Computed values

We ran HSE06@PBE on a (100) slab of AlAs2Ga2Sb [I-4m2] (d_slab = 4.2 Å) and found that its conduction band minimum below the vacuum level is 3.7 eV.
When a two-dimensional crystal of S2Se2SnTi [Cm] (2 monolayers) is calculated with DFT-LDA, the D(E_F) is 0.200 states/eV per atom.
When AgC2KMo2 [P-6m2] is calculated with RPBE, the electronic density of states near the Fermi level (within about 0.4 eV) is 0.694 states/eV per atom.
When a (100) slab of PbSeSnTe [P4/nmm] (d_slab = 6.6 Å) is calculated with GGA-PBEsol, the conduction band minimum below the vacuum level is 4.1 eV.